Calculated properties

r2SCAN molecular dynamics predicts that one impact of a neutral 25 eV Xe atom on monolayer of WSe2 (incident along the normal, aimed at a point 0.1 Å from the highest W atom, on a line that passes 1.84 Å from Se at the top and 1.87 Å from Se at the top, slab at 0 K, depths below the host's highest atom, negative above it) (remark: one trajectory, not a mean) has a projectile KE after 1.3 fs of 25.03 eV, a projectile KE after 11.6 fs of 24.94 eV, a projectile KE after 22.3 fs of 24.19 eV, a projectile KE after 33.5 fs of 20.98 eV, a projectile KE after 46.2 fs of 12.22 eV and a projectile KE after 52.7 fs of 7.26 eV.

r2SCAN molecular dynamics gives one impact of a neutral 50 eV Ar atom on β-Si3N4(0001) with 6.0 NH2 and 6.0 NH per nm² and a NH2-for-Cl exchange density of 6.0 nm⁻² (incident along the normal, aimed at a point 0.1 Å from the highest Si atom, on a line that passes 1.00 Å from Cl 1.7 Å above the top and 0.10 Å from Si 0.1 Å below the top, slab at 0 K, depths below the host's highest atom, negative above it) (remark: one trajectory, not a mean) a projectile KE after 0.8 fs of 50.01 eV, a projectile KE after 5 fs of 49.91 eV, a projectile KE after 9.2 fs of 48.92 eV, a projectile KE after 13.4 fs of 43.58 eV, a projectile KE after 18.8 fs of 28.10 eV and a projectile KE after 25.3 fs of 23.40 eV.